According to PBEsol, Zr3MgN (space group Pm-3m) has a formation energy of -0.8 eV/atom.

At the LDA level, SO3 (sulfur trioxide) (space group Pnna) shows a theoretical minimum direct band gap of 2.374 eV.